Relaxed structures from a DFT study of these cases:
- the etch step (*Si)(*SiH)2Si(OH) + H2O2(g) → (*Si)(*SiH)Si(OH)2 + *SiH(OH) (H2O2 breaking the Si-Si chain bond) on Si(110), with one H on each top Si atom
- the etch step H2O2(g) → H2O (near the surface, with no covalent bond to it) + O (on the site's own Si and its neighbour Si), with the surface's Si-Si (the named bond) parted (the first reaction of H2O2 near the Si-Si chain bond of (*Si)(*SiH)2Si(OH)) on Si(110), with one H on each top Si atom

They can include metastable forms, forms that only their symmetry keeps from distorting, and reference structures, such as a clean host or a free molecule. Many lattices were held, and may come from another functional. Learned potentials proposed many of the starting structures, and made any amorphous part.

A slab (26 H, 3 O and 60 Si atoms), relaxed in r2SCAN+rVV10 with the first 24 atoms held:
89
Lattice="11.531 0 0 0 10.8715 0 0 0 22.5" pbc="T T F"
H 0 0.874 6
H 3.844 0.874 6
H 7.687 0.874 6
H 1.922 3.203 6
H 5.766 3.203 6
H 9.609 3.203 6
H 0 6.309 6
H 3.844 6.309 6
H 7.687 6.309 6
H 1.922 8.639 6
H 5.766 8.639 6
H 9.609 8.639 6
Si 0 0 7.214
Si 3.844 0 7.214
Si 7.687 0 7.214
Si 1.922 4.077 7.214
Si 5.766 4.077 7.214
Si 9.609 4.077 7.214
Si 0 5.436 7.214
Si 3.844 5.436 7.214
Si 7.687 5.436 7.214
Si 1.922 9.513 7.214
Si 5.766 9.513 7.214
Si 9.609 9.513 7.214
Si 3.843 1.362 9.125
Si 7.684 1.36 9.126
Si 11.528 1.369 9.119
Si 1.925 2.719 9.13
Si 5.762 2.721 9.134
Si 9.604 2.72 9.119
Si 0.008 6.79 9.121
Si 3.846 6.785 9.146
Si 7.683 6.803 9.122
Si 9.619 8.143 9.114
Si 1.925 8.153 9.13
Si 5.757 8.153 9.125
Si 3.83 0.013 11.047
Si 11.523 0.025 11.04
Si 9.603 4.089 11.025
Si 0.011 5.428 11.034
Si 7.68 5.44 11.034
Si 1.904 9.535 11.034
Si 5.749 9.52 11.035
Si 9.621 9.499 11.022
Si 7.699 10.832 11.015
Si 1.93 4.075 11.053
Si 5.778 4.069 11.067
Si 3.848 5.429 11.083
Si 7.736 1.278 12.94
Si 0.009 1.419 12.943
Si 5.835 2.637 12.937
Si 9.59 2.723 12.928
Si 0.004 6.793 12.939
Si 7.647 6.798 12.948
Si 9.608 8.113 12.917
Si 3.861 1.371 12.969
Si 1.955 2.761 13.001
Si 3.82 6.822 12.986
Si 1.901 8.201 12.961
Si 5.741 8.168 12.955
Si 11.494 0.046 14.826
Si 9.521 4.137 14.793
Si 11.44 5.431 14.841
Si 9.661 9.455 14.814
Si 3.854 0.021 14.88
Si 1.848 4.133 14.918
Si 7.572 5.455 14.868
Si 5.76 9.525 14.865
Si 1.894 9.617 14.857
Si 7.744 10.765 14.855
Si 6.096 3.633 15.042
Si 3.278 5.971 15.121
O 4.54 3.603 15.587
H 2.32 7.013 15.573
H 9.56 3.266 16.021
H 9.713 8.6 16.039
H 7.858 0.644 16.13
H 3.865 0.877 16.101
H 11.432 0.888 16.061
H 1.811 3.287 16.147
H 7.652 6.295 16.101
H 11.388 6.301 16.055
H 5.748 8.647 16.081
H 1.819 8.87 16.144
O 6.806 2.74 16.234
H 7.767 2.767 16.311
O 4.46 6.03 16.308
H 4.462 3.88 16.51
H 4.573 6.915 16.673

A slab (26 H, 3 O and 60 Si atoms), relaxed in r2SCAN+rVV10 with the first 24 atoms held:
89
Lattice="11.531 0 0 0 10.8715 0 0 0 27.5" pbc="T T F"
H 0 0.874 6
H 3.844 0.874 6
H 7.687 0.874 6
H 1.922 3.203 6
H 5.766 3.203 6
H 9.609 3.203 6
H 0 6.309 6
H 3.844 6.309 6
H 7.687 6.309 6
H 1.922 8.639 6
H 5.766 8.639 6
H 9.609 8.639 6
Si 0 0 7.214
Si 3.844 0 7.214
Si 7.687 0 7.214
Si 1.922 4.077 7.214
Si 5.766 4.077 7.214
Si 9.609 4.077 7.214
Si 0 5.436 7.214
Si 3.844 5.436 7.214
Si 7.687 5.436 7.214
Si 1.922 9.513 7.214
Si 5.766 9.513 7.214
Si 9.609 9.513 7.214
Si 0.002 1.363 9.12
Si 3.848 1.359 9.128
Si 7.683 1.361 9.127
Si 1.926 2.715 9.122
Si 5.764 2.723 9.136
Si 9.608 2.715 9.122
Si 0.001 6.799 9.123
Si 3.846 6.792 9.132
Si 7.684 6.797 9.121
Si 1.926 8.153 9.127
Si 5.764 8.154 9.127
Si 9.606 8.153 9.122
Si 7.68 0.002 11.045
Si 1.924 4.075 11.036
Si 9.608 4.079 11.033
Si 0.004 5.43 11.031
Si 7.687 5.435 11.033
Si 1.927 9.521 11.039
Si 5.763 9.508 11.05
Si 9.607 9.522 11.03
Si 0.001 10.869 11.028
Si 3.851 0.009 11.053
Si 5.768 4.078 11.066
Si 3.845 5.433 11.055
Si 11.524 1.354 12.939
Si 1.915 2.705 12.942
Si 9.61 2.715 12.944
Si 0.004 6.798 12.936
Si 7.695 6.791 12.943
Si 9.616 8.146 12.927
Si 3.849 1.366 12.98
Si 7.678 1.369 12.962
Si 5.757 2.75 13.016
Si 3.839 6.796 12.972
Si 5.768 8.146 12.971
Si 1.919 8.166 12.956
Si 1.838 4.062 14.839
Si 9.644 4.079 14.843
Si 11.509 5.437 14.841
Si 9.637 9.487 14.842
Si 7.714 10.808 14.831
Si 11.525 0 14.851
Si 7.801 5.474 14.87
Si 1.913 9.537 14.868
Si 5.76 9.514 14.88
Si 3.843 10.866 14.885
Si 3.528 5.63 14.995
Si 6.062 3.95 15.056
O 4.824 4.847 15.633
H 3.146 6.656 16.003
H 7.8 0.748 16.092
H 3.846 0.864 16.098
H 11.502 0.869 16.066
H 6.887 2.122 16.137
H 1.855 3.227 16.078
H 9.634 3.219 16.066
H 11.527 6.291 16.066
H 7.847 6.363 16.065
H 5.773 8.641 16.093
H 9.622 8.628 16.064
H 1.872 8.69 16.094
O 6.274 2.858 16.269
H 5.598 5.294 17.686
H 6.445 4.151 18.163
O 6.326 5.099 18.286

A slab (26 H, 3 O and 60 Si atoms), relaxed in r2SCAN+rVV10 with the first 24 atoms held:
89
Lattice="11.531 0 0 0 10.8715 0 0 0 27.5" pbc="T T F"
H 0 0.874 6
H 3.844 0.874 6
H 7.687 0.874 6
H 1.922 3.203 6
H 5.766 3.203 6
H 9.609 3.203 6
H 0 6.309 6
H 3.844 6.309 6
H 7.687 6.309 6
H 1.922 8.639 6
H 5.766 8.639 6
H 9.609 8.639 6
Si 0 0 7.214
Si 3.844 0 7.214
Si 7.687 0 7.214
Si 1.922 4.077 7.214
Si 5.766 4.077 7.214
Si 9.609 4.077 7.214
Si 0 5.436 7.214
Si 3.844 5.436 7.214
Si 7.687 5.436 7.214
Si 1.922 9.513 7.214
Si 5.766 9.513 7.214
Si 9.609 9.513 7.214
Si 0.002 1.358 9.127
Si 3.843 1.359 9.127
Si 7.688 1.36 9.125
Si 1.921 2.717 9.127
Si 5.765 2.715 9.123
Si 9.611 2.715 9.126
Si -0.001 6.796 9.127
Si 3.842 6.798 9.124
Si 7.689 6.799 9.121
Si 1.921 8.155 9.128
Si 5.765 8.154 9.125
Si 9.61 8.157 9.128
Si 0.003 0 11.047
Si 3.844 0.003 11.048
Si 7.685 0 11.042
Si 1.92 4.076 11.045
Si 5.765 4.084 11.033
Si 9.61 4.077 11.042
Si -0.001 5.436 11.044
Si 3.841 5.435 11.036
Si 7.689 5.436 11.031
Si 1.925 9.511 11.049
Si 5.763 9.514 11.042
Si 9.61 9.518 11.046
Si 7.688 6.795 12.944
Si 0.001 1.361 12.964
Si 3.848 1.367 12.965
Si 7.68 1.373 12.952
Si 1.923 2.721 12.967
Si 5.763 2.744 12.963
Si 9.61 2.721 12.963
Si 3.845 6.777 12.962
Si 11.529 6.793 12.965
Si 1.925 8.144 12.963
Si 5.761 8.143 12.953
Si 9.609 8.155 12.96
Si 7.678 10.851 14.843
Si 1.921 4.082 14.882
Si 5.767 4.098 14.899
Si 9.611 4.089 14.874
Si 0.003 5.427 14.877
Si 3.836 5.432 14.895
Si 7.698 5.441 14.859
Si 1.919 9.513 14.871
Si 5.755 9.511 14.86
Si 9.61 9.523 14.873
Si 0.002 10.862 14.872
Si 3.837 10.859 14.868
H 7.754 6.362 16.037
H 3.846 0.849 16.088
H 0.004 0.858 16.088
H 7.66 0.854 16.067
H 6.242 2.255 16.135
H 1.91 3.207 16.092
H 9.596 3.218 16.088
H 0 6.299 16.089
H 3.789 6.351 16.067
H 5.769 8.646 16.08
H 1.923 8.65 16.091
H 9.586 8.659 16.091
O 5.766 3.09 16.241
H 6.292 6.364 17.411
H 6.453 3.985 17.731
O 5.724 5.702 17.833
O 6.729 4.747 18.277

A slab (26 H, 3 O and 60 Si atoms), relaxed in r2SCAN+rVV10 with the first 24 atoms held:
89
Lattice="11.531 0 0 0 10.8715 0 0 0 27.5" pbc="T T F"
H 0 0.874 6
H 3.844 0.874 6
H 7.687 0.874 6
H 1.922 3.203 6
H 5.766 3.203 6
H 9.609 3.203 6
H 0 6.309 6
H 3.844 6.309 6
H 7.687 6.309 6
H 1.922 8.639 6
H 5.766 8.639 6
H 9.609 8.639 6
Si 0 0 7.214
Si 3.844 0 7.214
Si 7.687 0 7.214
Si 1.922 4.077 7.214
Si 5.766 4.077 7.214
Si 9.609 4.077 7.214
Si 0 5.436 7.214
Si 3.844 5.436 7.214
Si 7.687 5.436 7.214
Si 1.922 9.513 7.214
Si 5.766 9.513 7.214
Si 9.609 9.513 7.214
Si 0.001 1.363 9.12
Si 3.848 1.359 9.128
Si 7.683 1.361 9.127
Si 1.926 2.715 9.122
Si 5.764 2.723 9.136
Si 9.608 2.715 9.122
Si 0.001 6.798 9.123
Si 3.845 6.792 9.132
Si 7.684 6.796 9.121
Si 1.926 8.153 9.127
Si 5.763 8.154 9.127
Si 9.606 8.152 9.122
Si 7.68 0.001 11.045
Si 1.924 4.074 11.036
Si 9.608 4.079 11.033
Si 0.004 5.43 11.031
Si 7.687 5.434 11.034
Si 1.925 9.522 11.039
Si 9.607 9.521 11.029
Si -0.001 10.869 11.027
Si 3.849 0.009 11.053
Si 5.768 4.078 11.066
Si 3.844 5.433 11.055
Si 5.762 9.509 11.05
Si 11.524 1.353 12.938
Si 1.915 2.705 12.943
Si 9.61 2.714 12.943
Si 0.003 6.798 12.936
Si 7.695 6.793 12.943
Si 9.615 8.147 12.927
Si 3.848 1.365 12.98
Si 7.678 1.367 12.962
Si 5.756 2.748 13.015
Si 3.837 6.796 12.972
Si 5.766 8.146 12.971
Si 1.918 8.167 12.956
Si 1.836 4.062 14.84
Si 9.643 4.08 14.842
Si 11.507 5.438 14.84
Si 9.637 9.487 14.842
Si 7.713 10.807 14.832
Si 11.524 0.001 14.851
Si 7.799 5.473 14.867
Si 1.912 9.537 14.868
Si 5.76 9.512 14.881
Si 3.842 10.865 14.886
Si 3.527 5.629 14.995
Si 6.062 3.95 15.054
O 4.822 4.844 15.628
H 3.147 6.655 16.003
H 7.799 0.748 16.093
H 3.845 0.863 16.099
H 11.5 0.87 16.065
H 6.896 2.129 16.144
H 1.853 3.228 16.079
H 9.631 3.221 16.065
H 11.524 6.292 16.066
H 7.84 6.355 16.068
H 5.772 8.639 16.093
H 9.624 8.627 16.063
H 1.871 8.688 16.094
O 6.276 2.861 16.27
H 5.562 5.352 17.754
H 6.396 4.149 18.096
O 6.301 5.085 18.31

A slab (26 H, 3 O and 60 Si atoms), relaxed in r2SCAN+rVV10 with the first 24 atoms held:
89
Lattice="11.531 0 0 0 10.8715 0 0 0 27.5" pbc="T T F"
H 0 0.874 6
H 3.844 0.874 6
H 7.687 0.874 6
H 1.922 3.203 6
H 5.766 3.203 6
H 9.609 3.203 6
H 0 6.309 6
H 3.844 6.309 6
H 7.687 6.309 6
H 1.922 8.639 6
H 5.766 8.639 6
H 9.609 8.639 6
Si 0 0 7.214
Si 3.844 0 7.214
Si 7.687 0 7.214
Si 1.922 4.077 7.214
Si 5.766 4.077 7.214
Si 9.609 4.077 7.214
Si 0 5.436 7.214
Si 3.844 5.436 7.214
Si 7.687 5.436 7.214
Si 1.922 9.513 7.214
Si 5.766 9.513 7.214
Si 9.609 9.513 7.214
Si 0 1.36 9.126
Si 3.844 1.361 9.123
Si 7.688 1.359 9.125
Si 1.922 2.718 9.126
Si 5.766 2.717 9.126
Si 9.609 2.718 9.126
Si 0 6.795 9.125
Si 3.844 6.796 9.125
Si 7.687 6.796 9.125
Si 1.922 8.153 9.126
Si 5.766 8.153 9.126
Si 9.61 8.152 9.125
Si 0 -0.001 11.043
Si 1.922 4.079 11.042
Si 5.765 4.081 11.043
Si 9.608 4.079 11.043
Si 0 5.434 11.041
Si 3.844 5.438 11.044
Si 7.686 5.438 11.043
Si 1.922 9.512 11.043
Si 5.767 9.513 11.045
Si 9.61 9.511 11.041
Si 3.845 10.869 11.037
Si 7.689 10.87 11.04
Si 3.846 1.363 12.948
Si 0 1.36 12.961
Si 7.69 1.354 12.958
Si 1.922 2.718 12.958
Si 5.771 2.719 12.962
Si 9.608 2.717 12.959
Si 0 6.789 12.96
Si 3.85 6.797 12.961
Si 7.682 6.799 12.959
Si 1.922 8.147 12.958
Si 9.612 8.148 12.957
Si 5.765 8.166 12.974
Si 3.836 10.859 14.849
Si 1.925 4.085 14.866
Si 5.775 4.078 14.886
Si 9.606 4.082 14.87
Si -0.001 5.421 14.87
Si 3.849 5.425 14.868
Si 7.688 5.432 14.869
Si 1.917 9.517 14.862
Si 5.772 9.536 14.889
Si 9.609 9.513 14.864
Si 7.701 10.867 14.872
Si 11.528 10.858 14.867
H -0.001 0.853 16.085
H 3.792 0.88 16.052
H 7.743 0.873 16.074
H 1.927 3.21 16.079
H 9.605 3.21 16.083
H 0.001 6.294 16.083
H 3.842 6.294 16.085
H 7.69 6.301 16.085
H 9.612 8.643 16.079
H 1.935 8.656 16.084
H 5.76 8.66 16.098
O 5.867 3.173 16.285
H 5.357 2.352 16.366
H 6.77 2.48 17.841
O 5.737 0.913 17.858
O 6.805 1.712 18.444
H 5.084 0.942 18.572

A slab (26 H, 3 O and 60 Si atoms), relaxed in r2SCAN+rVV10 with the first 24 atoms held:
89
Lattice="11.531 0 0 0 10.8715 0 0 0 27.5" pbc="T T F"
H 0 0.874 6
H 3.844 0.874 6
H 7.687 0.874 6
H 1.922 3.203 6
H 5.766 3.203 6
H 9.609 3.203 6
H 0 6.309 6
H 3.844 6.309 6
H 7.687 6.309 6
H 1.922 8.639 6
H 5.766 8.639 6
H 9.609 8.639 6
Si 0 0 7.214
Si 3.844 0 7.214
Si 7.687 0 7.214
Si 1.922 4.077 7.214
Si 5.766 4.077 7.214
Si 9.609 4.077 7.214
Si 0 5.436 7.214
Si 3.844 5.436 7.214
Si 7.687 5.436 7.214
Si 1.922 9.513 7.214
Si 5.766 9.513 7.214
Si 9.609 9.513 7.214
Si 3.844 1.359 9.125
Si 7.689 1.359 9.127
Si 11.529 1.358 9.127
Si 1.921 2.716 9.126
Si 5.766 2.716 9.123
Si 9.609 2.718 9.125
Si 0 6.796 9.125
Si 3.843 6.798 9.123
Si 7.688 6.796 9.127
Si 1.921 8.154 9.126
Si 5.767 8.153 9.125
Si 9.61 8.153 9.126
Si 7.69 0 11.045
Si 1.921 4.078 11.041
Si 5.766 4.084 11.033
Si 9.61 4.078 11.041
Si 0 5.437 11.043
Si 3.842 5.438 11.039
Si 7.689 5.436 11.045
Si 1.92 9.515 11.042
Si 5.771 9.511 11.045
Si 9.607 9.507 11.048
Si 3.846 10.867 11.04
Si 11.528 10.87 11.045
Si 3.847 1.367 12.949
Si 5.772 2.723 12.948
Si 7.693 1.361 12.962
Si 11.529 1.362 12.961
Si 1.921 2.719 12.959
Si 9.611 2.726 12.962
Si 0.001 6.791 12.965
Si 3.844 6.802 12.952
Si 7.684 6.776 12.977
Si 5.771 8.149 12.964
Si 9.606 8.143 12.967
Si 1.92 8.156 12.959
Si 3.849 10.855 14.846
Si 1.922 4.09 14.865
Si 5.758 4.082 14.866
Si 9.616 4.067 14.889
Si 3.841 5.436 14.859
Si 7.693 5.41 14.902
Si 11.527 5.423 14.873
Si 1.918 9.525 14.87
Si 5.778 9.523 14.868
Si 9.611 9.517 14.87
Si 7.697 10.869 14.875
Si 11.528 10.866 14.871
H 3.85 0.864 16.067
H 7.701 0.862 16.092
H 11.526 0.863 16.087
H 1.936 3.215 16.078
H 9.653 3.17 16.077
H 0.007 6.3 16.083
H 3.846 6.302 16.078
H 7.679 6.301 16.1
H 9.614 8.649 16.087
H 1.933 8.657 16.086
H 5.761 8.659 16.087
O 5.78 3.12 16.245
H 5.126 2.411 16.292
H 7.019 3.42 17.521
O 7.774 3.725 18.066
O 8.484 2.467 18.247
H 8.358 2.337 19.196

A slab (26 H, 3 O and 60 Si atoms), relaxed in r2SCAN+rVV10 with the first 24 atoms held:
89
Lattice="11.531 0 0 0 10.8715 0 0 0 27.5" pbc="T T F"
H 0 0.874 6
H 3.844 0.874 6
H 7.687 0.874 6
H 1.922 3.203 6
H 5.766 3.203 6
H 9.609 3.203 6
H 0 6.309 6
H 3.844 6.309 6
H 7.687 6.309 6
H 1.922 8.639 6
H 5.766 8.639 6
H 9.609 8.639 6
Si 0 0 7.214
Si 3.844 0 7.214
Si 7.687 0 7.214
Si 1.922 4.077 7.214
Si 5.766 4.077 7.214
Si 9.609 4.077 7.214
Si 0 5.436 7.214
Si 3.844 5.436 7.214
Si 7.687 5.436 7.214
Si 1.922 9.513 7.214
Si 5.766 9.513 7.214
Si 9.609 9.513 7.214
Si 3.843 1.36 9.125
Si 7.689 1.359 9.127
Si 11.529 1.359 9.126
Si 1.921 2.716 9.126
Si 5.766 2.715 9.122
Si 9.61 2.718 9.127
Si 0 6.796 9.126
Si 3.844 6.798 9.124
Si 7.689 6.797 9.124
Si 1.921 8.155 9.127
Si 5.767 8.154 9.125
Si 9.61 8.154 9.127
Si 7.69 0.001 11.046
Si 11.527 0 11.045
Si 1.921 4.079 11.041
Si 5.765 4.084 11.032
Si 9.61 4.077 11.044
Si 0 5.437 11.044
Si 3.842 5.438 11.038
Si 7.689 5.435 11.038
Si 1.919 9.516 11.043
Si 5.77 9.513 11.044
Si 9.607 9.508 11.048
Si 3.845 10.868 11.04
Si 3.848 1.368 12.95
Si 5.772 2.726 12.95
Si 7.692 1.363 12.964
Si 11.528 1.364 12.961
Si 1.921 2.72 12.959
Si 9.609 2.729 12.969
Si -0.001 6.791 12.967
Si 3.844 6.8 12.952
Si 7.682 6.774 12.966
Si 5.771 8.149 12.96
Si 9.604 8.141 12.964
Si 1.92 8.154 12.959
Si 3.852 10.853 14.845
Si 1.922 4.091 14.865
Si 5.76 4.086 14.869
Si 9.604 4.083 14.892
Si 3.842 5.438 14.862
Si 7.684 5.429 14.901
Si 11.526 5.424 14.878
Si 1.921 9.523 14.868
Si 5.777 9.516 14.868
Si 9.612 9.513 14.869
Si 7.696 10.862 14.871
Si 11.53 10.862 14.865
H 0.003 0.856 16.082
H 3.855 0.861 16.067
H 7.696 0.856 16.089
H 1.935 3.214 16.078
H 9.628 3.189 16.086
H 0.009 6.301 16.088
H 3.841 6.306 16.079
H 7.674 6.344 16.076
H 9.615 8.649 16.088
H 1.933 8.657 16.086
H 5.762 8.652 16.087
O 5.78 3.112 16.24
H 5.149 2.38 16.257
H 6.221 4.065 17.727
O 7.98 4.602 18.153
O 6.544 4.756 18.34
H 8.217 4.169 18.984

A slab (26 H, 3 O and 60 Si atoms), relaxed in r2SCAN+rVV10 with the first 24 atoms held:
89
Lattice="11.531 0 0 0 10.8715 0 0 0 22.5" pbc="T T F"
H 0 0.874 6
H 3.844 0.874 6
H 7.687 0.874 6
H 1.922 3.203 6
H 5.766 3.203 6
H 9.609 3.203 6
H 0 6.309 6
H 3.844 6.309 6
H 7.687 6.309 6
H 1.922 8.639 6
H 5.766 8.639 6
H 9.609 8.639 6
Si 0 0 7.214
Si 3.844 0 7.214
Si 7.687 0 7.214
Si 1.922 4.077 7.214
Si 5.766 4.077 7.214
Si 9.609 4.077 7.214
Si 0 5.436 7.214
Si 3.844 5.436 7.214
Si 7.687 5.436 7.214
Si 1.922 9.513 7.214
Si 5.766 9.513 7.214
Si 9.609 9.513 7.214
Si 0.004 1.369 9.119
Si 3.847 1.36 9.125
Si 7.689 1.362 9.125
Si 1.927 2.72 9.119
Si 5.769 2.721 9.134
Si 9.607 2.719 9.13
Si 3.847 6.803 9.122
Si 7.684 6.785 9.145
Si 11.522 6.79 9.121
Si 1.911 8.143 9.114
Si 5.773 8.153 9.125
Si 9.606 8.153 9.13
Si 0.007 0.025 11.04
Si 7.7 0.013 11.047
Si 1.928 4.09 11.025
Si 3.85 5.441 11.034
Si 11.519 5.428 11.035
Si 1.909 9.499 11.022
Si 5.782 9.52 11.035
Si 9.626 9.536 11.033
Si 3.831 10.833 11.015
Si 5.752 4.069 11.068
Si 9.6 4.075 11.053
Si 7.682 5.429 11.083
Si 3.795 1.279 12.94
Si 11.52 1.419 12.944
Si 5.696 2.639 12.941
Si 1.94 2.723 12.928
Si 3.882 6.799 12.948
Si 11.524 6.794 12.939
Si 1.921 8.114 12.917
Si 7.669 1.372 12.969
Si 9.575 2.762 13.002
Si 7.71 6.821 12.986
Si 5.789 8.168 12.954
Si 9.628 8.202 12.96
Si 0.037 0.046 14.826
Si 2.006 4.138 14.792
Si 0.087 5.431 14.841
Si 1.87 9.454 14.814
Si 7.677 0.022 14.88
Si 9.679 4.133 14.92
Si 3.953 5.458 14.868
Si 5.771 9.525 14.864
Si 9.636 9.617 14.857
Si 3.786 10.765 14.855
Si 5.429 3.637 15.044
Si 8.251 5.973 15.122
O 6.982 3.611 15.599
H 9.215 7.013 15.567
H 1.967 3.269 16.021
H 1.819 8.598 16.039
H 3.675 0.645 16.129
H 0.097 0.887 16.061
H 7.663 0.877 16.101
H 9.716 3.284 16.147
H 0.14 6.301 16.055
H 3.872 6.299 16.101
H 5.783 8.648 16.08
H 9.711 8.871 16.144
O 4.715 2.745 16.236
H 3.754 2.773 16.309
O 7.072 6.045 16.31
H 7.054 3.889 16.523
H 6.967 6.933 16.672

A slab (26 H, 3 O and 60 Si atoms), relaxed in r2SCAN+rVV10 with the first 24 atoms held:
89
Lattice="11.531 0 0 0 10.8715 0 0 0 22.5" pbc="T T F"
H 0 0.874 6
H 3.844 0.874 6
H 7.687 0.874 6
H 1.922 3.203 6
H 5.766 3.203 6
H 9.609 3.203 6
H 0 6.309 6
H 3.844 6.309 6
H 7.687 6.309 6
H 1.922 8.639 6
H 5.766 8.639 6
H 9.609 8.639 6
Si 0 0 7.214
Si 3.844 0 7.214
Si 7.687 0 7.214
Si 1.922 4.077 7.214
Si 5.766 4.077 7.214
Si 9.609 4.077 7.214
Si 0 5.436 7.214
Si 3.844 5.436 7.214
Si 7.687 5.436 7.214
Si 1.922 9.513 7.214
Si 5.766 9.513 7.214
Si 9.609 9.513 7.214
Si 0.006 1.37 9.117
Si 3.847 1.359 9.128
Si 7.686 1.363 9.123
Si 1.928 2.721 9.118
Si 5.769 2.723 9.138
Si 9.606 2.717 9.127
Si 3.848 6.801 9.125
Si 7.684 6.785 9.144
Si 11.522 6.791 9.122
Si 1.913 8.142 9.113
Si 5.772 8.152 9.124
Si 9.605 8.154 9.129
Si 0.013 0.024 11.035
Si 7.695 0.011 11.042
Si 1.928 4.089 11.025
Si 9.597 4.073 11.047
Si 3.85 5.438 11.039
Si 11.515 5.425 11.033
Si 1.913 9.495 11.023
Si 5.779 9.515 11.036
Si 9.629 9.544 11.028
Si 3.834 10.834 11.021
Si 5.754 4.071 11.076
Si 7.684 5.433 11.083
Si 11.525 1.413 12.94
Si 1.944 2.719 12.924
Si 11.512 6.788 12.938
Si 1.916 8.095 12.91
Si 3.8 1.277 12.952
Si 7.667 1.373 12.962
Si 5.701 2.652 12.961
Si 9.579 2.754 12.99
Si 3.889 6.794 12.956
Si 7.716 6.832 12.978
Si 5.792 8.17 12.958
Si 9.627 8.217 12.954
Si 0.036 0.041 14.824
Si 2.001 4.131 14.789
Si 0.08 5.417 14.838
Si 1.855 9.432 14.801
Si 3.772 10.733 14.85
Si 7.658 0.014 14.864
Si 9.669 4.12 14.905
Si 3.942 5.465 14.891
Si 5.76 9.505 14.883
Si 9.628 9.625 14.864
Si 5.379 3.619 15.084
Si 8.312 6.021 15.114
H 9.354 7.012 15.468
O 6.847 3.682 15.867
H 1.95 3.257 16.014
H 1.804 8.581 16.029
H 0.117 0.883 16.057
H 7.647 0.886 16.086
H 9.688 3.261 16.127
H 0.137 6.274 16.06
H 3.859 6.3 16.126
H 5.791 8.625 16.086
H 3.616 0.556 16.152
H 3.667 2.562 16.158
O 4.628 2.633 16.169
H 9.684 8.881 16.151
H 7.046 2.854 16.326
O 7.206 6.208 16.321
H 6.875 5.354 16.633
